According to DFT-PBEsol, a (11-20)-oriented rhombohedral InAlAsSb surface [R3m, No. 160] (10.8 Å film) has an electron affinity (EA) of 4.3 eV. According to hybrid DFT (HSE06), Ge2TeSeS5 [Cm] (remark: doubtful: it includes the strain energy of another functional's geometry) has a mixing energy relative to Ge₂TeSe₆ and Ge₂TeS₆ in the C2/m structure of 11.06 meV atom⁻¹. According to hybrid DFT (HSE06), the (001) surface of Y6Ru5Ag [Immm] (21.5 Å film) has a calculated band gap of 0.0 eV. At the HSE12 level, a neutral Ge antisite on the Sn site (Ge_{Sn}) in tetragonal BaSn₂Ge₂ [I4/mmm, No. 139] (25-atom cell) shows a mean density of states in a window of roughly ±0.4 eV centred on E_F of 0.314 states/eV per atom. According to PBE0@PBE, As substituting for P in pyrite-type PtP2 [Pa-3] (1 in 32) has a calculated maximum gap around the Fermi energy of 2.162 eV and a calculated energy gap between occupied and unoccupied states of 2.162 eV. At the hybrid DFT (HSE06) level, a neutral Hf-site vacancy (V_{Hf}) in rhombohedral Ti₂Hf₂MoC₅ [R-3m, No. 166] (40-atom cell) shows a mean density of states in a window of roughly ±0.4 eV centred on E_F of 0.218 states/eV per atom. According to hybrid DFT (HSE06), a neutral Hf-site vacancy (V_{Hf}) (site 2 of 2) in monoclinic Hf₃Rh₂NiGa₂Al [Cm, No. 8] (27-atom cell) has a mean density of states in a window of roughly ±0.4 eV centred on E_F of 0.459 states/eV per atom. According to r2SCAN+D3(BJ)-ATM, a neutral H interstitial in AuCu5Sn4 [P1] (30-atom cell, from the pure elements) has an energy of formation of 0.6 eV.